Calculated properties

r2SCAN gives ScRuGe (space group #189) (crystal structure from r2SCAN) a (ρ₀λ)_a, constant mean free path of 510 ×10⁻¹⁶ Ω m², a (ρ₀λ)_c, constant mean free path of 9.46 ×10⁻¹⁶ Ω m² and a resistivity times electron mean free path (same λ for all states, from the directional mean of the conductivity) of 27.4 ×10⁻¹⁶ Ω m².
r2SCAN predicts that titanium monosulphide (space group #187) (crystal structure from r2SCAN) has a (ρ₀λ)_a, constant mean free path of 89.0 ×10⁻¹⁶ Ω m², a (ρ₀λ)_c, constant mean free path of 82.0 ×10⁻¹⁶ Ω m² and a resistivity times electron mean free path (same λ for all states, from the directional mean of the conductivity) of 86.6 ×10⁻¹⁶ Ω m².
LAK gives LaCuSb2 (space group #129) (crystal structure from r2SCAN) (remark: without dispersion, so weakly bound layers or chains may lie too far apart) a (ρ₀λ)_a, constant mean free path of 15.6 ×10⁻¹⁶ Ω m², a (ρ₀λ)_c, constant mean free path of 122 ×10⁻¹⁶ Ω m² and a resistivity times electron mean free path (same λ for all states, from the directional mean of the conductivity) of 22.0 ×10⁻¹⁶ Ω m².
PBEsol gives RuSb (space group Pnma) (remark: not checked against measurements) a (ρ₀λ)_a, constant mean free path of 16.3 ×10⁻¹⁶ Ω m², a ρ₀λ product along b (constant mean free path approximation) of 8.46 ×10⁻¹⁶ Ω m², a (ρ₀λ)_c, constant mean free path of 13.4 ×10⁻¹⁶ Ω m² and a product of bulk resistivity and electron mean free path, averaged over current directions, with constant mean free path of 11.8 ×10⁻¹⁶ Ω m².
TASK predicts that MoIr3 (space group #194) (remark: not checked against measurements) has a (ρ₀λ)_a, constant mean free path of 9.46 ×10⁻¹⁶ Ω m², a (ρ₀λ)_c, constant mean free path of 8.30 ×10⁻¹⁶ Ω m² and a product of bulk resistivity and electron mean free path, averaged over current directions, with constant mean free path of 9.04 ×10⁻¹⁶ Ω m².
LAK gives D022 tantalum trialuminide (space group #139) (Al3Ti-type structure) (remark: not checked against measurements) a (ρ₀λ)_a, constant mean free path of 60.6 ×10⁻¹⁶ Ω m², a (ρ₀λ)_c, constant mean free path of 44.4 ×10⁻¹⁶ Ω m² and a product of bulk resistivity and electron mean free path, averaged over current directions, with constant mean free path of 54.0 ×10⁻¹⁶ Ω m².
LAK predicts that L12 CuAu3 (remark: not checked against measurements) has a ρ₀ × λ, isotropic constant electron mean free path of 9.73 ×10⁻¹⁶ Ω m².
r2SCAN predicts that TaReSi (space group Ima2) (r2SCAN structure, axes c < a < b) has a (ρ₀λ)_a, constant mean free path of 46.4 ×10⁻¹⁶ Ω m², a ρ₀λ product along b (constant mean free path approximation) of 41.0 ×10⁻¹⁶ Ω m², a (ρ₀λ)_c, constant mean free path of 63.7 ×10⁻¹⁶ Ω m² and a resistivity times electron mean free path (same λ for all states, from the directional mean of the conductivity) of 48.7 ×10⁻¹⁶ Ω m².